r2SCAN predicts that P on the C site in 4H-silicon carbide (4H structure, charge state +1, at the carbon site coordinated by 4 silicon atoms at 1.89 Å) (remark: such values missed their lab check) has a mean initial-state C 1s binding energy shift of 9 atoms at 3.1 Å from the defect centre, relative to the pristine crystal of 0.46 eV and a mean initial-state C 1s binding energy shift of 3 atoms at 3.2 Å from the defect centre, relative to the pristine crystal of 0.48 eV.